Q: What does optB86b-vdW give for a PtS₂ monolayer on a polar CuGaP₂Se₆ monolayer (√3×√3/1×1 supercell, twist angle 30°, polar layer strained to match, its polarization pointing toward PtS₂, which is on its Cu side) (remark: not checked against measurements; the polarity is only the starting one, as the polar layer doesn't keep both)?
A: The valence band offset (VBO) of PtS₂ measured upward from the polar layer's valence band edge is -0.933 eV, the vacuum-aligned VBM of PtS₂ (vacuum taken below the polar layer) is -5.939 eV, the CBM offset ΔE_CBM of PtS₂ referenced to the polar layer is 0.054 eV and the lowest conduction-band energy of PtS₂ referred to the vacuum on the polar-layer side of the heterostructure is -4.285 eV.